Simulation summary

elemental silver (space group Fm$\bar{3}$m) (in shear on (111) along [1-10], other stresses relaxed) was studied in DFT-r2SCAN, where its Ag–Ag distance for the most elongated Ag–Ag neighbor pair under 14% shear strain equals 3.106 angstrom and its Ag–Ag distance for the most elongated Ag–Ag neighbor pair under 17.5% shear strain equals 3.169 angstrom.